With DFT-LDA, we obtain for Pt7Al (Fm-3m) (under 4 GPa) an average volume per atom of 14 Å^3/atom.